Q: What does ωB97X-D3(BJ) give for gaseous SiF3(OtBu)⁺ (doublet, cation of: (tert-butoxy)trifluorosilane)?
A: The Hirshfeld-integrated spin density ρs on the tert-butoxide group is 0.98.

Q: What does ωB97X-D3(BJ) give for gaseous BCl2(OtBu)⁻ (doublet, anion of: (tert-butoxy)dichloroborane) (remark: the ion is at best metastable)?
A: The Hirshfeld-integrated spin density ρs on the tert-butoxide group is 0.18.

Task: estimate the ωB97X-D3(BJ) result for gaseous AlH2(OtBu)⁻ (doublet, anion of: (tert-butoxo)dihydridoaluminium) (remark: the ion is at best metastable).
Answer: Hirshfeld-integrated spin density ρs on the tert-butoxide group 0.09